DFT results

Q: What does r²SCAN on r²SCAN+rVV10 geometries give for a surface N atom (bonded to H and Al, and to Zr of the adsorbate; accepting an H bond from N, donating an H bond to N; level with the adsorbate-free surface's top heavy atom) beside the adsorbed product of the step N-H* + ZrCp(NMe2)3 → N-Zr(C5H5)(NMe2)2* + HNMe2 on AlN(10-10) with 1 ML of NH<sub>2</sub> on Al and 1 ML of H on N (1 ML = one per top-layer atom of that element) (coverage 1.08 per nm²) (remark: the product may have lower forms)?
A: The ground-state Bader charge of N is -1.76 e and the net Bader charge of the core-ionized nitrogen atom, core-hole charge included is -1.45 e.

Q: What does r²SCAN-D4//ωB97X-D3(BJ) give for the gas-phase reaction Ru(EtCp)(dmpd) + Si(NH2)4 → Ru(EtCp)(NH2) + Si(NH2)3(CH(C(CH2)(CH3))2) (second reactant: a molecular model of an amino group; surface modeled: silicon nitride; dmpd: 2,4-dimethylpentadienyl) (remark: not checked against measurements; another of the model's groups binds in the highest saddle, which may lie too low)?
A: The H(TS) − ΣH(isolated starting reactants) at 298 K for step 1 of 2 on the singlet path is 212.8 kJ/mol.

Task: estimate the DFT-r2SCAN result for La substituting for Hf at the (110) twin boundary in monoclinic HfO2 (substituting on the most compressed Hf site, charge -1, one solute atom per 1.15 nm²) (remark: not checked against measurements; no finite-size charge correction).
Answer: segregation energy relative to a substitutional site in bulk HfO<sub>2</sub> (negative = favorable segregation) -0.28 eV

Q: What does r²SCAN+rVV10 give for the band of the O-H stretch of OH bonded to two Al (one mode per cell) at the reacting site after the step O-H* + O-Hf(OH)3* → (O)2Hf(OH)2* + H2O (earlier: HfCl4 binds at O-H and loses Cl as HCl, then H2O replaces the grafted group's Cl with OH, releasing HCl (three times)) on hydroxylated α-Al<sub>2</sub>O<sub>3</sub>(0001) surface with 15.3 bridging OH groups per nm² (1.4 nm² cell) (remark: not checked against measurements; the product may have lower forms)?
A: The infrared intensity I<sub>⊥</sub> (per cell, field perpendicular to the surface plane) is 8.4 km/mol.

Task: estimate the ωB97M-V/SMD//B3LYP-D4 result for the oxidation of the silicon model compound Si(SiH<sub>3</sub>)<sub>3</sub>–H at the Si–H bond with HO<sub>2</sub>⁻ in water (6 further explicit waters, etchant at 1 mol/L, one-step oxidation) (remark: this method missed its lab check; the change with temperature is unreliable; probably too high, as this functional overestimates saddles with a long O-O bond).
Answer: maximum Gibbs energy rise from the reactants or any minimum to a later transition state at 80 °C 111.4 kJ/mol and log₁₀(k<sub>TST</sub>/s⁻¹) per bond (80 °C, [etchant] = 1 M) -3.6

Q: What does DFT-HSE06 give for Ge on Zr's site next to Ge on Zr's site in monoclinic ZrO2 (P21/c) (charge +1, spin 1/2, about Ci symmetry, nucleus: O with 3 Zr at 2.09 to 2.19 Å, 2.5 Å from the atom with the most spin, mean of 2 alike)?
A: The smallest-magnitude principal value of the ¹⁷O hyperfine tensor is -2.16 MHz, the ¹⁷O HFC principal value A<sub>ii</sub> (second largest in magnitude) is -2.37 MHz, the oxygen-17 hyperfine interaction tensor eigenvalue farthest from zero is -10.6 MHz and the core correction A<sub>1c</sub> to the ¹⁷O Fermi-contact hyperfine coupling is 2.07 MHz.

Q: What does DFT-r2SCAN give for Re diffusion along the Σ5(310)[001] symmetric tilt GB in bcc Mo (remark: this method missed its lab check)?
A: The diffusion activation energy along [001], including any defect formation is 2.75 eV, the diffusion activation energy along [1-30], including any defect formation is 2.84 eV, the minimum activation energy over directions, referenced to bulk diffusion is -1.83 eV and the Q<sub>gb</sub> − Q<sub>v</sub> + E<sub>seg</sub> (minimum over directions, E<sub>seg</sub> < 0 for segregation) is -1.99 eV.

Q: What does r²SCAN+rVV10//rev-vdW-DF2 give for the reaction Si2H6* → SiH3SiH2* + H* on Si-terminated Mo3Si(110) precovered with 5.9 I per nm² (1.35 nm² cell) (remark: the same calculation in rev-vdW-DF2 missed its lab check on clean surfaces' barriers; it may split as it lands; getting through the layer probably has a higher barrier)?
A: The E<sub>TS</sub> − E<sub>IS</sub>, with the adsorbed reactant as initial state is 0.40 eV.

Q: What does rev-vdW-DF2 with HSE06 band edges give for Zr on Dy's site in Dy2O3 (Ia-3) (on the 8a site with 6 O neighbours at a mean 2.28 Å, with the pure elements as reservoirs) (remark: the guest's 4f shell is frozen; not checked against measurements)?
A: The defect formation energy with E<sub>F</sub> halfway between the VBM and CBM is -0.58 eV.

Q: What does r²SCAN with a full core hole give for an O atom (neighbours Ga at 1.86 Å (which has 4 O), Zn at 1.88 Å (4 O), Zn at 2.00 Å (4 O)) in amorphous Ga-Zn-O with Ga:Zn = 1:2 (defect-free, quenched sample 2, 1 eV broadening, energy scale calibrated to ZnO's measured peak) (remark: not checked against measurements; a learned potential made the glass)?
A: The peak absorption cross section at the oxygen K edge (1st peak out of 2) is 1.06 Mb and the O K-edge absorption cross section at the 2nd of 2 peaks is 0.43 Mb.

Q: What does HSE06 on r²SCAN geometries give for an O atom (bonded to 3 In and 1 Zn at 2.00 to 2.26 Å) in non-crystalline In–Ga–Zn oxide with [In]:[Ga]:[Zn] = 3:1:1 (defect-free, quenched sample 6) (remark: such values missed their lab check; a learned potential made the glass)?
A: The electric quadrupole coupling constant C_Q of the O-17 nucleus is 4.00 MHz.

Q: What does LAK on r²SCAN geometries give for an O atom (bonded to 1 In and 2 Ga; 2.93 Å from the defect) at interstitial H (charge +1; as a hydroxyl; nearest metals Ga at 2.5 Å, In at 2.5 Å, Ga at 2.7 Å, In at 2.7 Å and Ga at 3.0 Å) in amorphous In-Ga-O with In:Ga = 3:1 (remark: such values missed their lab check; a learned potential made the glass; includes a lasting rearrangement of the glass)?
A: The electric quadrupole coupling constant C_Q of the O-17 nucleus is 3.91 MHz.

Q: What does DFT-r2SCAN give for B on Ga's site next to interstitial Be in wurtzite GaN (P63mc) (charge +2, Cs symmetry, local vibrational mode: the 2nd highest of 13, mainly a stretch of N-Be)?
A: The wave number within the harmonic approximation is 849 cm^-1, the harmonic vibrational frequency with the defect's ¹¹B replaced by ¹⁰B is 852 cm^-1 and the harmonic vibrational frequency with one ¹⁴N atom 1.64 Å from the defect's Be replaced by ¹⁵N is 838 cm^-1.

Q: What does HSE06//r²SCAN+rVV10 give for the reaction HCl(g) → HCl(surface, split or whole) on initially bare bixbyite Y2O3(111), after adsorbing 6.2 HCl per nm² (1.94 nm² cell) (remark: not checked against measurements; a rebuilt layer, which a real surface needn't reach)?
A: The average reaction energy from 4.6 per nm² to this coverage is -0.64 eV.

Task: estimate the DFT-r2SCAN result for an O atom (bonded to 1 In and 3 Zn; 2.53 Å from the defect) at interstitial H (charge -1; as H on metal; nearest metals Zn at 1.6 Å, Zn at 1.8 Å, Zn at 2.5 Å, In at 2.9 Å and Zn at 3.3 Å) in amorphous In-Zn-O with In:Zn = 1:2 (remark: such values missed their lab check; a learned potential made the glass; usually not the lowest form at this charge).
Answer: electric quadrupole coupling constant C_Q of the O-17 nucleus -1.82 MHz and asymmetry η<sub>Q</sub> of the quadrupole coupling tensor 0.35

Task: estimate the DFT-r2SCAN result for an O atom (bonded to 3 Ga; to 4 Ga without the defect; 3.96 Å from the defect) at an O vacancy with one H 2.5 Å away (charge -1; as H on metal; the missing O was bonded to 3 Ga; the metals nearest to the vacant site are Ga at 1.1 Å, Ga at 1.6 Å, Ga at 2.5 Å, Ga at 3.1 Å and Ga at 3.4 Å) in am-Ga<sub>2</sub>O<sub>3</sub> (remark: not checked against measurements; a learned potential made the glass; metals trap two of the electrons; without the cell's charged background, about 0.2 eV higher per unit of positive charge; with the core hole its sign may differ).
Answer: O 1s BE shift (initial state only) vs. mean O BE of the defect-free film -0.58 eV and O 1s binding energy shift without final-state effects, relative to the same atom in the absence of the defect -0.15 eV

Q: What does DFT-PBEsol give for perovskite SrTiO3 with 6 Ba for Sr and 6 Hf for Ti in 8 formula units (one quasi-random cell, stress-free, space group Cm, pseudocubic axes a ≤ b ≤ c) (remark: the same calculation in PBEsol on the r2SCAN+rVV10 structure missed its lab check)?
A: The optical dielectric constant ε<sub>opt</sub> (E ∥ a) is 4.99, the high-frequency dielectric constant along b is 4.99 and the c-axis electronic dielectric constant is 4.83.

Task: estimate the PBEsol on HSE06 geometries result for Au on Si's site in 3C-SiC (F-43m) (3C polytype, charge 0, spin 3/2, about Td symmetry, nucleus: Au with 4 C at 2.12 to 2.13 Å, part of the defect and with the most spin).
Answer: Voronoi spin population of the atom 0.531 electrons

Task: estimate the r²SCAN molecular dynamics result for the W primary knock-on atom (PKA) in WS<sub>2</sub> (2H polytype, bonded to 6 S, 150-atom cell at 0 K, at r2SCAN+rVV10's lattice, kicked along [1 -0.71 -0.29 -0.73], 24° from pointing at a bonded neighbour, on a line that passes 1.0 Å from the S atom 2.2 Å ahead, one trajectory after a recoil of 18.8 eV).
Answer: ΔE<sub>pot</sub> at 93.7 fs (relative to the pristine crystal) 12.40 eV, ΔE<sub>pot</sub> at 143.96 fs (relative to the pristine crystal) 15.11 eV, ΔE<sub>pot</sub> at 209.13 fs (relative to the pristine crystal) 14.94 eV, ΔE<sub>pot</sub> at 313.54 fs (relative to the pristine crystal) 13.80 eV, ΔE<sub>pot</sub> at 471.11 fs (relative to the pristine crystal) 12.46 eV and ΔE<sub>pot</sub> at 704.22 fs (relative to the pristine crystal) 12.42 eV

Task: estimate the r²SCAN-D4//ωB97X-D3(BJ) result for the gas-phase protolysis Ta((CH3)3CN)(N(CH3)2)3 + CH3OH → Ta((CH3)3CN)(N(CH3)2)2(CH3O) + HN(CH3)2 (remark: the same calculation in ωB97M-V missed its lab check on transition metals' reaction enthalpies).
Answer: molar reaction enthalpy Δ<sub>r</sub>H at T = 298 K -60.1 kJ/mol

Task: estimate the LC-ωPBE-D3(BJ)/SMD//B3LYP-D4 result for the aqueous cleavage of the Si-O bond of Si-OH at a corner of the cage Si4O6, whose other corners bear H (a cluster model of SiO2) by OH⁻ (3 further explicit waters, etchant at 1 mol/L, an alternative to the lowest path found, associative path) (remark: this method missed its lab check).
Answer: maximum Gibbs energy rise from the reactants or any minimum to a later transition state at 25 °C 62.6 kJ/mol

Task: estimate the DFT-HSE06 result for the In<sub>Ge</sub>–Ga<sub>Ge</sub> complex in α-Ge (net spin 1 μB at charge -1 and 0 μB at charge -2) (remark: the pair isn't bound at some charges; such barriers missed their lab check, and real ones can be far lower).
Answer: ΔE<sub>b</sub> for electron capture, q = -1 (classical, from potential energy curves along the configuration coordinate) 0.06 eV

Q: What does r²SCAN+rVV10 give for the etch step (*N)3Si(OH) + H2O(g) + H2O(g) → (*N)2Si(OH)2 + *NH + H2O(g) (H2O breaking the Si-N back bond, with a second H2O as the proton's relay) on (10-10) surface of β-Si<sub>3</sub>N<sub>4</sub> terminated by NH<sub>2</sub> (4.5 nm⁻²) and NH (4.5 nm⁻²) (1.32 nm² cell)?
A: The pre-reaction highest occupied energy level of the slab with respect to vacuum is -4.98 eV, the energy of the lowest unoccupied state of the initial slab, referenced to vacuum is -0.76 eV and the change in outward dipole moment per cell from the initial surface to the transition state is 0.23 e Å.

Q: What does RPBE//r²SCAN+rVV10 give for the removal of one surface atom as SiF4(g) on initially bare Si(111), with adatoms and rest atoms (2×2), after adsorbing 10.4 F per nm² (1.53 nm² cell) (remark: not checked against measurements; a rebuilt layer, which a real surface needn't reach; an upper bound)?
A: The lowest-energy removal cost among the sites examined, any ligands taken off the surface is 1.35 eV.

Q: What does optB88-vdW//rev-vdW-DF2 give for the reaction AlH3(N(CH3)3)* → AlH3* + N(CH3)3* on Al/Ir-terminated IrAl(110) precovered with 15.6 Ir per nm² (1.02 nm² cell) (remark: the same calculation in rev-vdW-DF2 missed its lab check on clean surfaces' barriers; a bond is so stretched that an adsorbate may be little more than its pieces; an adsorbed state may be short-lived; it may split as it lands; no saddle, and the path may rise further)?
A: The proposed-path barrier height above the adsorbed initial state is 1.87 eV.

Q: What does rev-vdW-DF2 give for an ordered monolayer of the sulfonic acid C8H18O3S (R-SO3H → RSO3* + H*, R = octyl, H* on a surface anion) on bare rutile TiO<sub>2</sub>(110) (remark: not checked against measurements; sensitive to the slab's thickness; a small difference, which magnifies errors)?
A: The reaction energy per additional molecule as coverage goes from 2.61 to 3.49 nm⁻² (negative if favourable) is -1.7 eV.

Q: What does DFT-PBEsol give for one adsorbed ruthenium atom at a step with a triangular microfacet (B type) on the (0001) surface of magnesium (remark: the same calculation in r2SCAN+rVV10 missed its lab check on metal adatoms; the adatom is metastable, as it's lower once it enters or rearranges the surface; functionals disagree on its spin)?
A: The adatom adsorption energy at the lower step edge, referenced to the isolated atom (negative if bound) is -5.557 eV.

Q: What does rev-vdW-DF2 give for adsorbed CH<sub>3</sub>CH<sub>2</sub>CH<sub>2</sub> on the Al-terminated ZrAl<sub>3</sub>(110) slab in the D0₂₃ structure (remark: this method missed its lab check)?
A: The formation energy ΔE<sub>f</sub> with respect to gaseous CH<sub>4</sub> and H<sub>2</sub> is 1.51 eV.

Task: estimate the r²SCAN on r²SCAN+rVV10 geometries result for an O atom (bonded to C and Ti; one of 2 alike) of intact adsorbed Ti(OMe)4 on bare Cu(111) surface (coverage 1.14 per nm²).
Answer: ground-state Bader charge of O -1.11 e and full span of initial-state O 1s XPS shifts within the set of like atoms (highest − lowest) 0.24 eV

Task: estimate the LAK on r²SCAN geometries result for BP (space group F-43m) doped with Te to 2.7×10²¹ cm⁻³ (6.25% substitution of P) (periodic array of neutral dopants, at the undoped r2SCAN lattice, no spin-orbit coupling) (remark: the same calculation in HSE06 missed its lab check).
Answer: theoretical band gap change of the undoped host at the same electron concentration in a jellium background -0.022 eV, optical effective mass for the same electron doping modelled by a uniform neutralising background instead of dopants 0.451 m_0 and unscreened plasma energy E<sub>p</sub> of the undoped host with an equal conduction-electron density on a uniform positive background 2.86 eV

Task: estimate the DFT-r2SCAN result for ordered As-for-W substitution (1 per 16 W sites) in W (No. 229) (neutral W15As cell of symmetry Pm-3m, in tension along [100], other stresses relaxed).
Answer: interatomic distance for the most elongated W–W neighbor pair under 12.5% tensile strain 3.597 Å, interatomic distance for the most elongated W–W neighbor pair under 14.2% tensile strain 3.642 Å, interatomic distance for the most elongated W–W neighbor pair under 15% tensile strain 3.671 Å, interatomic distance for the most elongated W–W neighbor pair under 16.2% tensile strain 3.696 Å and interatomic distance for the most elongated W–W neighbor pair under 17.5% tensile strain 3.724 Å

Task: estimate the rev-vdW-DF2 result for the dissociation of adsorbed HCOOH into HCOO* and H* on Ru(0001) bearing 1.3 1,5-cyclooctadiene per nm² (1.59 nm² cell, cod: 1,5-cyclooctadiene) (remark: not checked against measurements).
Answer: ΔE of reaction with adsorbates at infinite separation -1.21 eV